| compound | space group | system | theory | mean in-plane true stress (at 0.8% biaxial strain) [GPa] | mean in-plane true stress (at 2% biaxial strain) [GPa] | mean in-plane true stress (at 4% biaxial strain) [GPa] | mean in-plane true stress (at 6% biaxial strain) [GPa] | mean in-plane true stress (at 8% biaxial strain) [GPa] | mean in-plane true stress (at 10% biaxial strain) [GPa] |
|---|---|---|---|---|---|---|---|---|---|
| ZrN | Fm-3m | in biaxial tension in (111), equal strains in the plane, free along its normal | GGA-PBEsol | 3.59 | 8.72 | 16.9 | 24.4 | 30.7 | 36.1 |